When orthorhombic InAlCdO4 [Imma, orthorhombic] is calculated with PBE, the mean atomic volume is 12.6 Å³/atom.

We ran PBE on CsRbZn2Br6 [P-6m2] and found that its mean atomic volume is 33.1 Å³/atom.